First-principles data

With r2SCAN with HSE06 band edges, we obtain for an O vacancy (V$_{\mathrm{O}}$) in Rb$_{2}$BaCr$_{2}$O$_{8}$ [No. 166] (on the 6c site with fractional coordinates (0, 0, 0.33)) (remark: further charges may be stable) an unpaired electron count at charge +2 of 0.00, an unpaired electron count at charge +1 of 1 and an unpaired electron count at charge 0 of 0.00.
With r2SCAN+rVV10 with HSE06 band edges, we obtain for a Br vacancy (V$_{\mathrm{Br}}$) in Hg$_{2}$PBrCl [No. 12] a trap level E$_{t}$ − E$_{v}$ (+1/-1) of 1.77 eV and a trap depth E$_{c}$ − E$_{t}$ (+1/-1) of 0.36 eV.
With PBE0, we obtain for F on O's site next to Mg on Zr's site in monoclinic ZrO2 [P21/c] (remark: the host may rearrange around F_O–Mg_Zr(+1)) an E$_{bind}$ (positive = bound) for (F$_{\mathrm{O}}$–Mg$_{\mathrm{Zr}}$)$^{+1}$ from F$_{\mathrm{O}}^{+1}$ + Mg$_{\mathrm{Zr}}^{0}$ of 0.47 eV.
With r²SCAN, we obtain for the (100) BaCuTeF surface [No. 129] (BaCuTeF termination above BaCuTeF) an outward relaxation of surface Ba atoms relative to the slab center of -0.12 Å, an outward relaxation of surface Cu atoms relative to the slab center of -0.70 Å, an outward relaxation of surface Te atoms relative to the slab center of 0.24 Å and an outward relaxation of surface F atoms relative to the slab center of 0.04 Å.
With HSE, we obtain for the P–C complex (P$_{\mathrm{Si}}$–C$_{\mathrm{i}}$) in c-Si a trap level E$_{t}$ − E$_{v}$ (+1/0) of 0.26 eV, a trap depth E$_{c}$ − E$_{t}$ (+1/0) of 0.88 eV, a trap level E$_{t}$ − E$_{v}$ (0/-1) of 0.71 eV and a trap depth E$_{c}$ − E$_{t}$ (0/-1) of 0.43 eV.
Calculations on a random alloy of GeTe0.933Se0.067 [R3m] with r2SCAN+rVV10 yield a ΔE$_{f}$ of -0.1 eV per atom.
With r²SCAN, we obtain for the (021) surface of PtGeSe [Pca21] (ending in Se over Pt, half a plane of Ge, Se, Pt, 2 Ge and Se) a WF of 4.8 eV.
Calculations on the V–Zr exchange defect in Zr$_{3}$V$_{3}$C [No. 227] (charge: 0) with r²SCAN yield a site-exchange energy for two neighboring atoms of 1.17 eV.
Calculations on NiCoMnTe$_{3}$ [No. 11] with r2SCAN+rVV10 yield an average volume per atom of 22 Å³/atom.
Calculations on the (10$\bar{1}$1) RbYS$_{2}$ surface [No. 166] (a half layer of Rb termination above S) with r2SCAN+rVV10 yield a surface energy σ of 0.7 J/m2.
Calculations on the (100) Pd$_{5}$TlAs surface [No. 123] (a half layer of Pd$_{2}$Tl termination above Pd$_{3}$As) with r²SCAN yield a directionally averaged tensile surface stress of 1.1 N/m.
Calculations on substitutional Co on the In site (Co$_{\mathrm{In}}$) in CdIn$_{4}$As$_{4}$S [No. 160] (Wyckoff site 3a, (x, y, z) = (0, 0, 0.2), atomic chemical potentials minimizing the defect formation energy) with r2SCAN+rVV10 with HSE06 band edges yield an energy of defect formation with the Fermi level at the gap centre of 1.43 eV.
Calculations on the Ba–Ti complex (Ba$_{\mathrm{Hf}}$–Ti$_{\mathrm{Hf}}$) in m-HfO$_{2}$ with PBE0 (remark: the host may rearrange around Ba_Hf–Ti_Hf(0); the host may rearrange around Ba_Hf(0)) yield an E$_{bind}$ (positive = bound) for (Ba$_{\mathrm{Hf}}$–Ti$_{\mathrm{Hf}}$)$^{0}$ from Ba$_{\mathrm{Hf}}^{0}$ + Ti$_{\mathrm{Hf}}^{0}$ of 1.06 eV.
With r²SCAN, we obtain for the (0001) La$_{5}$Sn$_{3}$ surface [No. 193] (a half layer of La termination above La$_{3}$Sn$_{3}$) an outward relaxation of surface La atoms relative to the slab center of -0.20 Å.
With r²SCAN, we obtain for the (10-10) surface of NiPt2O6 [P-31m] (ending in half a plane of NiO2 over PtO2) a WF of 6.3 eV.
Calculations on the Te self-interstitial (Te$_{\mathrm{i}}$) in CdZn$_{3}$Te$_{4}$ [No. 215] (in the growth environment that most promotes this defect) with r2SCAN+rVV10 with HSE06 band edges yield an energy of defect formation with the Fermi level at the gap centre of 2.32 eV.
Calculations on a dilute Si solute in Ti8AlC4 [I4/m] with r²SCAN (remark: it replaces Al) yield a solution enthalpy at the solid solubility limit of 1.07 eV and a volume difference relative to the pure host of -3.7 Å³ per solute atom.
With HSE, we obtain for the (100) CuAu-I ordered InGaAs$_{2}$ surface [No. 115] (GaAs termination above InAs, from the bulk band edges) an ionization potential (IP) of 5.3 eV.
With r2SCAN+rVV10, we obtain for the (0001) Ge$_{2}$Sb$_{2}$S$_{5}$ surface [No. 164] (S termination above Ge) an outward relaxation of surface S atoms relative to the slab center of 0.04 Å.
With r2SCAN with HSE06 band edges, we obtain for a S-on-Zn antisite (S$_{\mathrm{Zn}}$) in MgZn$_{3}$S$_{4}$ [No. 121] (4d (0, 0.5, 0.25), growth limit minimizing the defect's ΔH$_{f}$) (remark: further charges may be stable) an energy of defect formation with the Fermi level at the gap centre of 2.28 eV.
With r2SCAN+rVV10 with HSE06 band edges, we obtain for a K vacancy (V$_{\mathrm{K}}$) in K$_{8}$At$_{5}$Br$_{3}$ [No. 166] (Wyckoff position 18h (0.16, 0.84, 0.59)) an unpaired electron count at charge +1 of 0.00, an unpaired electron count at charge 0 of 1 and an unpaired electron count at charge -1 of 0.00.
With r²SCAN, we obtain for the (1$\bar{1}$1) CuRuF$_{6}$ surface [No. 2] (a half layer of F termination above 2 F and CuRu) an outward relaxation of surface F atoms relative to the slab center of 0.13 Å.
With r²SCAN, we obtain for the (0001) Sc$_{2}$Fe$_{3}$Si surface [No. 194] (a half layer of Si termination above Sc) a directionally averaged tensile surface stress of 2.4 N/m.
Calculations on the (0001) surface of EuAuAs [P63/mmc] (ending in half a plane of Eu over AuAs) with r²SCAN yield a directionally averaged tensile surface stress of -0.1 N/m.
Calculations on a substitutionally disordered alloy of Cu$_{2}$ZnSi$_{0.25}$Sn$_{0.75}$S$_{4}$ [No. 31] with HSE yield a calculated energy gap of 1.5 eV.
With r²SCAN, we obtain for the (112) D022 TaAl$_{3}$ surface (TaAl$_{3}$ termination above TaAl$_{3}$) a surface energy σ of 1.8 J/m2.
With r²SCAN, we obtain for the (101) τ-MnAl surface (MnAl termination above MnAl) a WF of 4.7 eV.
With r²SCAN, we obtain for a neutral Ag vacancy (V$_{\mathrm{Ag}}$) in MgAg$_{2}$In [No. 225] (under silver-rich conditions) an E$_{f}$ (unrelaxed) of 0.29 eV and a Δμ$_{tot}$ of 0.0 Bohr magnetons.
With r²SCAN, we obtain for the (001) surface of NbFeAs [Pnma] (ending in Fe over As) a directionally averaged tensile surface stress of 3.1 N/m.
With DD-RSH-CAM, we obtain for a H interstitial defect (H$_{\mathrm{i}}$) in Mg$_{4}$ZnO$_{5}$ [No. 12] a trap level E$_{t}$ − E$_{v}$ (+1/-1) of 5.71 eV and a trap depth E$_{c}$ − E$_{t}$ (+1/-1) of 1.59 eV.
With HSE, we obtain for Li on Mg's site in Mg2HfO4 [C2/m] (remark: further charges may be stable) a trap level E$_{t}$ − E$_{v}$ (0/-1) of 0.74 eV and a trap depth E$_{c}$ − E$_{t}$ (0/-1) of 4.75 eV.
Calculations on substitutional Al on the Ge site (Al$_{\mathrm{Ge}}$) in Ag$_{2}$HgGeS$_{4}$ [No. 121] with r2SCAN with HSE06 band edges (remark: further charges may be stable) yield a trap level E$_{t}$ − E$_{v}$ (+1/-1) of 0.05 eV and a trap depth E$_{c}$ − E$_{t}$ (+1/-1) of 1.18 eV.